compound; space group; system; functional; remark; result
Hg5Sn; R32; -; PBE; -; volume per atom 26.8 Å^3/atom
LaPdAl3; I4mm; -; PBE; -; "ρ 5.246 g/cm^3; mean nearest-neighbor separation 2.654 Å; a 4.369 Å; unit-cell edge length c 10.82 Å; average nearest-neighbor distance at the 5-coordinate Pd site 2.514 Å"
TaWSe3Te; P3m1, no. 156; -; PBEsol; -; mean density of states in a window of roughly ±0.2 eV centred on E_F 0.597 states/eV per atom
SrCaZr2O6; Imm2; -; rigid-ion Morse (force field); -; volume per atom 13.6 Å^3/atom
CdZnTe2; P3m1, no. 156; at 1.5 GPa; PBEsol; without LO-TO splitting; highest Γ-point phonon frequency 184 1/cm
Fe3Co3PtNi5; Pm; +2.4% uniaxial strain along [001]; PET-OMat-S (machine-learned potential); -; "total energy per atom referenced to zero strain 3.380 meV atom⁻¹; applied uniaxial stress (σ > 0 for tension) 3.920 GPa"
AuAgCd2; Fm-3m, no. 225; on the lattice of AuAgZn2; PBE; -; "mean density of states in a window of roughly ±0.2 eV centred on E_F 0.223 states/eV per atom; average Fermi velocity 15.32 10⁵ m/s"
Ca2TiSnO6; Pmm2, no. 25; -; HSE06; -; computed bandgap energy 4.42 eV